* aqueous-phase reaction Si(SiH3)(SnH3)(OH)-SiH3 + OH⁻ (Si–Si cleavage, SiGeSn cluster model), 3 further explicit waters, etchant at 1 mol/L, associative path: ωB97M-V/SMD//B3LYP-D4 (remark: this method missed its lab check) Gibbs energy of activation at 25 °C taken as the largest increase from the reactants or any preceding minimum 49.2 kJ/mol, log10 of the reaction rate per bond in 1/s from the Eyring equation at 25 °C with 1 M etchant 4.2, log_10 of the second-order transition-state theory rate constant per bond in M⁻¹ s⁻¹ (25 °C, dilute limit) 7.3
* amorphous In-Ga-Zn oxide (In:Ga:Zn = 3:1:1), Zn atom (bonded to 4 O; 3.43 Å from the defect) at interstitial H (charge -1; as H on metal; nearest metals Zn at 1.7 Å, In at 1.9 Å, Zn at 2.5 Å, Ga at 3.0 Å and In at 3.1 Å): LAK on r2SCAN geometries (remark: such values missed their lab check; a learned potential made the glass; usually not the lowest form at this charge) ⁶⁷Zn NQCC (C_Q) -23.3 MHz
* the reaction SiH2I2* → SiH2I* + I* on Si-terminated C49-TiSi2(021) (axes a < c < b): r2SCAN+rVV10//rev-vdW-DF2 (remark: not checked against measurements) energy of reaction with all species adsorbed separately -1.76 eV
* reaction MoO(acac)2(OH)* → MoO(acac)2* + OH* on Mo(321), acac: acetylacetonate: harmonic transition-state theory on optB88-vdW//rev-vdW-DF2 (remark: the same calculation in rev-vdW-DF2 missed its lab check on barriers) log10 kf(200 °C) in s⁻¹ 10.8, log10 kf(300 °C) in s⁻¹ 11.1, log10 kf(400 °C) in s⁻¹ 11.3, log₁₀(k_−1/s⁻¹), reverse step, per site with θ = 1 for each reacting adsorbate, T = 300 °C 4.6
* diamond cubic Si [Fd-3m], Zr migration by the interstitial mechanism, path: the lowest for long-range travel, charge +1: HSE06 (remark: a change of spin could lower the barrier; the same calculation in r2SCAN missed its lab check) lowest eigenvalue of the saddle-point elastic dipole tensor relative to the orientation-averaged ground state (positive for lattice expansion) -3.7 eV, intermediate principal component of the activation elastic dipole, saddle point minus orientation-averaged ground state (positive if it expands the crystal) 7.6 eV, maximum eigenvalue of the elastic dipole difference P_saddle − ⟨Pgs⟩, with ⟨ ⟩ the average over orientations (positive = expansive) 11.5 eV
* gas-phase ion-pair formation e⁻ + GeHEt3 → GeHEt2⁻ + C2H5⁺ + e⁻: PBE0-D3(BJ)//ωB97X-D3(BJ) (remark: not checked against measurements) thermodynamic threshold energy at 0 K 10.04 eV
* single Rh adatom at an A-type step on Rh(111) with 50% Co in the edge row, at every other site: transition-state theory on PBEsol (remark: the same calculation in r2SCAN+rVV10 missed its lab check on barriers; the added element's arrangement is assumed) per-path rate constant for interlayer hopping down the step at 25 °C 24 s⁻¹, per-path rate constant for interlayer hopping down the step at 100 °C 3700 s⁻¹, per-path rate constant for interlayer hopping down the step at 250 °C 1.1e+06 s⁻¹, per-path rate constant for interlayer hopping down the step at 400 °C 2.8e+07 s⁻¹
* InGaZnO4 in a low-density amorphous state at 5.53 g/cm³, O atom (bonded to 2 In and 2 Zn at 1.96 to 2.17 Å), defect-free, quenched sample 1: LAK on r2SCAN geometries (remark: such values missed their lab check; a learned potential made the glass) ¹⁷O quadrupolar coupling constant C_Q 2.98 MHz
* the gas-phase reaction MnCp(CO)2(PF3) → MnCp(CO)2 + PF3: ωB97M-V//PBE0-D3(BJ) (remark: this method missed its lab check; unsure, as CCSD(T) disagrees; a ground state's spin is unsure) DH_298 (bond dissociation enthalpy) 179.2 kJ/mol, G(products) − G(reactants) at 298 K and 1 bar 118 kJ/mol, G(products) − G(reactants) at 500 K and 1 bar 75 kJ/mol, G(products) − G(reactants) at 700 K and 1 bar 33 kJ/mol
* β-Si3N4(10-10) after adsorption of 3.0 chlorine atoms per nm² on the clean surface, 1.32 nm² cell: r2SCAN+rVV10 (remark: a rebuilt layer, which a real surface needn't reach) q_Si from Bader analysis before modification, averaged over surface Si that will bond to 1 added Cl 3.11 e, Q_Bader (mean, after modification) of surface Si bonded to 1 added Cl 3.18 e, dbb(Si–N), mean over intact back bonds, before modification, surface Si bonded to 1 added Cl 1.666 angstrom, mean interatomic distance along intact Si–N back bonds in the modified surface, for surface Si binding 1 added Cl 1.730 angstrom
* Rh(CH3)Cl2 adsorbed on RhAl(110) exposing both Al and Rh atoms: r2SCAN+rVV10//rev-vdW-DF2 (remark: the same calculation in rev-vdW-DF2 missed its lab check) formation energy referenced to solid Rh and gas-phase CH4, HCl and H2 -1.00 eV
* CH2CHCCH(ads) → CH2CHCC(ads) + H(ads) on IrAl(110) with mixed Al/Ir termination: r2SCAN+rVV10//rev-vdW-DF2 (remark: the same calculation in rev-vdW-DF2 missed its lab check) activation energy (Ea) relative to the adsorbed reactant state 1.70 eV, energy of the activated complex relative to the reactant in the gas phase -1.64 eV
* amorphous 3:2:1 indium-gallium-zinc oxide, In atom (bonded to 6 O; 3.01 Å from the defect) at interstitial H (charge -1; as a hydroxyl; nearest metals Ga at 2.3 Å, Zn at 2.5 Å, Ga at 2.6 Å, In at 2.8 Å and In at 2.8 Å): r2SCAN (remark: not checked against measurements; a learned potential made the glass; metals trap two of the electrons, and in HSE06 such forms are almost never as stable as charge +1; includes a lasting rearrangement of the glass; without the cell's charged background, about 0.2 eV higher per unit of positive charge; with the core hole its sign may differ) initial-state contribution to the In 1s binding energy shift from the average over In atoms in the defect-free film -0.18 eV, initial-state ΔBE(In 1s) vs. the same atom without the defect 0.15 eV
* α-cristobalite SiO2(101) with 4.9 single silanols per nm², surface O atom (bonded to H and Si, and to Hf of the adsorbate; level with the adsorbate-free surface's top heavy atom) beside the adsorbed product of the step O-Hf(NEtMe)3* + MeNH2 → O-Hf(NHMe)(NEtMe)2* + HNEtMe (earlier: Hf(NEtMe)4 binds at O-H and loses NEtMe as HNEtMe), coverage 0.61 per nm²: r2SCAN ΔSCF on r2SCAN+rVV10 geometries (remark: its lab check passed, but had no case like this; the product may have lower forms) O 1s BE (vs. E_vac of the adsorbate-free surface, one-point calibration to experiment) 538.97 eV, O 1s CLS relative to the substrate component 1.00 eV, O 1s core-level shift excluding final-state screening, relative to the same line of the substrate 0.87 eV, final-state contribution to the O 1s core-level shift relative to the substrate peak 0.13 eV
* gaseous Hf(OiPr), name: isopropoxohafnium: ωB97X-D3(BJ) ZPE correction 2.675 eV
* gas-phase electron-impact dissociative ionization AlF2(NH2) + e⁻ → F⁺ + AlF(NH2) + 2e⁻: PBE0-D3(BJ)//ωB97X-D3(BJ) (remark: not checked against measurements) thermodynamic threshold energy at 0 K 23.94 eV